* MnC18N5H16O4 in P-1, +4.5% uniaxial strain along [001]: mBEEF calculated energy gap 1.43 eV
* C12H9NOS2 in P21/c, at 1 GPa: r²SCAN+D3(BJ) unit cell dimension a 6.737 Å, b 6.902 Å, unit-cell edge length c 21.55 Å, density 1.641 g/cm³, average nearest-neighbor distance 1.203 Å, distance from hydrogen to the closest atom in its first coordination shell 1.074 Å
* Cu4As6N12O in I-43m, at 6 GPa: r2SCAN meta-GGA unit cell dimension a 8.271 Å, density 5.211 g/cm³, average nearest-neighbor distance 1.818 Å, distance from nitrogen to the closest atom in its first coordination shell 1.774 Å, distance from nitrogen to the furthest atom in its first coordination sphere 1.992 Å, relative volume change -4.176 %
* Sc5RhPt4 in P4/mmm: DFT (PBEsol) density of electronic states g(E) within roughly 0.2 eV on either side of the Fermi level 0.567 states/eV per atom
* Al3Cu2IrSc3 in P-62m: MACE-MPA-0 (machine-learned potential) volume 17.2 Å3/atom
* Pb4SbAsBr2 in I-4m2, +3% biaxial strain in the (001) plane: MS0 calculated energy gap 0.00 eV
* AlCuSSe in I212121, +1% biaxial strain in the (010) plane: PBEsol+U calculated energy gap 1.97 eV
* NbMgSr2O6 in C2/m, +3% biaxial strain in the (001) plane: r2SCAN meta-GGA unit cell dimension a 10.09 Å, b 5.820 Å, unit-cell edge length c 5.644 Å, density 4.852 g/cm³, average nearest-neighbor distance 2.133 Å, distance from niobium to the closest atom in its first coordination shell 1.988 Å
* Al2NiCo in P4/mmm: HSE12 volume 11.4 Å3/atom
* CH3Br in Cmc21: HSE06+D3 (remark: doubtful) direction-averaged hole mass m_h (harmonic mean) 2.729 m0
* CuYP2Te6 in P-31c: r²SCAN+D3(BJ) electron effective mass m* 0.76 m0
* ScGaF6 in R-3: SevenNet-l3i5 (machine-learned potential) (remark: without LO-TO splitting) highest phonon wavenumber at q = 0 (without LO–TO splitting) 624 cm⁻¹